## AlSb (No. 216), N interstitial defect (N_i), each chemical potential set to the energy per atom of the pure element
rev-vdW-DF2 with HSE06 band edges results
remark: a lower state may be missing; not checked against measurements
formation energy ΔEf with the Fermi level at the center of the bandgap: 1.24 eV
most stable charge state with the Fermi level at midgap: -1 e

## zinc-blende Ge0.5Si0.5, substitutional Na impurity at the Si site (Na_Si), each chemical potential set to the energy per atom of the pure element
r2SCAN with HSE06 band edges results
remark: not checked against measurements
formation energy ΔEf with the Fermi level at the center of the bandgap: 3.13 eV
most stable charge state with the Fermi level at midgap: 0.00 e

## wurtzite AlN, Pd interstitial defect (Pd_i), each chemical potential set to the energy per atom of the pure element
r2SCAN with HSE06 band edges results
remark: a lower state may be missing; not checked against measurements
formation energy ΔEf with the Fermi level at the center of the bandgap: 6.98 eV
most stable charge state with the Fermi level at midgap: 0.00 e

## α-quartz SiO2 (P3221), Gd on Si's site, with the pure elements as reservoirs
DFT-HSE06 results
remark: the guest's 4f shell is frozen; not checked against measurements
formation energy ΔEf with the Fermi level at the center of the bandgap: 1.43 eV
most stable charge state with the Fermi level at midgap: -1 e
defect formation energy at the valence band maximum (q = +3): 1.06 eV
defect formation energy at the valence band maximum (q = +1): 1.88 eV
defect formation energy at the valence band maximum (q = -1): 5.34 eV

## α-AlF3 (R-3c), Si on F's site, with the pure elements as reservoirs
DFT-HSE06 results
remark: not checked against measurements
formation energy ΔEf with the Fermi level at the center of the bandgap: 9.42 eV
most stable charge state with the Fermi level at midgap: 1 e
defect formation energy at the valence band maximum (q = +3): -5.64 eV
defect formation energy at the valence band maximum (q = +2): -0.86 eV
defect formation energy at the valence band maximum (q = +1): 4.15 eV
defect formation energy at the valence band maximum (q = 0): 11.33 eV

## wurtzite GaN, substitutional Ca impurity at the Ga site (Ca_Ga), each chemical potential set to the energy per atom of the pure element
DFT-HSE06 results
remark: a lower state may be missing; not checked against measurements
formation energy ΔEf with the Fermi level at the center of the bandgap: 1.47 eV
most stable charge state with the Fermi level at midgap: -1 e
defect formation energy at the valence band maximum (q = +1): 2.50 eV
defect formation energy at the valence band maximum (q = 0): 2.66 eV
defect formation energy at the valence band maximum (q = -1): 3.08 eV

## wurtzite ZnO (P63mc), B on Zn's site, with the pure elements as reservoirs
rev-vdW-DF2 with HSE06 band edges results
remark: not checked against measurements
formation energy ΔEf with the Fermi level at the center of the bandgap: -2.38 eV
most stable charge state with the Fermi level at midgap: 1 e

## ferroelectric LiNbO3 (R3c), Mo on Nb's site, with the pure elements as reservoirs
DFT-HSE06 results
remark: a hybrid suits this metal reservoir poorly; not checked against measurements
formation energy ΔEf with the Fermi level at the center of the bandgap: 2.53 eV
most stable charge state with the Fermi level at midgap: 1 e
defect formation energy at the valence band maximum (q = +1): -0.08 eV
defect formation energy at the valence band maximum (q = 0): 3.48 eV
defect formation energy at the valence band maximum (q = -1): 7.27 eV
defect formation energy at the valence band maximum (q = -2): 11.28 eV

## corundum (Al2O3), Ar interstitial defect (Ar_i), each chemical potential set to the energy per atom of the pure element
rev-vdW-DF2 with HSE06 band edges results
remark: a lower state may be missing; not checked against measurements
formation energy ΔEf with the Fermi level at the center of the bandgap: 12.19 eV
most stable charge state with the Fermi level at midgap: 0.00 e

## beta-Si3N4 (No. 176), substitutional Sb impurity at the Si site (Sb_Si), each chemical potential set to the energy per atom of the pure element
rev-vdW-DF2 with HSE06 band edges results
remark: not converged with the cell's size; not checked against measurements
formation energy ΔEf with the Fermi level at the center of the bandgap: 6.36 eV
most stable charge state with the Fermi level at midgap: -1 e

## monoclinic Ga2O3, substitutional Re impurity at the Ga site (Re_Ga), at the 4i position with 6 O nearest neighbours, average bond length 2.00 Å, with elemental reservoirs
rev-vdW-DF2 with HSE06 band edges results
remark: not checked against measurements
formation energy ΔEf with the Fermi level at the center of the bandgap: 1.93 eV
most stable charge state with the Fermi level at midgap: 2 e

## YAG (Al5Y3O12), B interstitial defect (B_i), each chemical potential set to the energy per atom of the pure element
DFT-HSE06 results
remark: a lower state may be missing; not checked against measurements
formation energy ΔEf with the Fermi level at the center of the bandgap: 1.00 eV
most stable charge state with the Fermi level at midgap: 3 e
defect formation energy at the valence band maximum (q = +3): -8.44 eV
defect formation energy at the valence band maximum (q = +1): 0.79 eV
defect formation energy at the valence band maximum (q = 0): 6.18 eV
defect formation energy at the valence band maximum (q = -1): 11.79 eV

## polar orthorhombic ZrO2, substitutional Ca impurity at the Zr site (Ca_Zr), each chemical potential set to the energy per atom of the pure element
rev-vdW-DF2 with HSE06 band edges results
remark: not checked against measurements
formation energy ΔEf with the Fermi level at the center of the bandgap: 2.69 eV
most stable charge state with the Fermi level at midgap: -2 e

## ordered In0.125Al0.875N (No. 8), O interstitial defect (O_i), chemically ordered alloy, elemental reservoirs (Δμi = 0 for all species)
rev-vdW-DF2 with HSE06 band edges results
remark: a lower state may be missing; not checked against measurements
formation energy ΔEf with the Fermi level at the center of the bandgap: 0.73 eV
most stable charge state with the Fermi level at midgap: 0.00 e

## rutile GeO2, substitutional Cl impurity at the O site (Cl_O), each chemical potential set to the energy per atom of the pure element
rev-vdW-DF2 with HSE06 band edges results
remark: not converged with the cell's size; not checked against measurements
formation energy ΔEf with the Fermi level at the center of the bandgap: 4.18 eV
most stable charge state with the Fermi level at midgap: 1 e

## 2H-MoS2 (P63/mmc), Se on S's site, with the pure elements as reservoirs
DFT-HSE06 results
remark: not checked against measurements
formation energy ΔEf with the Fermi level at the center of the bandgap: 0.31 eV
most stable charge state with the Fermi level at midgap: 0.00 e
defect formation energy at the valence band maximum (q = 0): 0.31 eV